Q: What does r2SCAN + T-matrix and Boltzmann transport give for a Pt atom occupying a C lattice site in 4H-SiC [P6_3mc, #186] (4H polytype, quasi-cubic (k) C site, charge +2, no free-carrier scattering, 1e20 defects/cm³, averaged over directions) (remark: this method missed its lab check on dopants that give free carriers)?
A: The LTC at 300 K with the defect modelled solely by its mass difference ΔM is 131 W/m·K.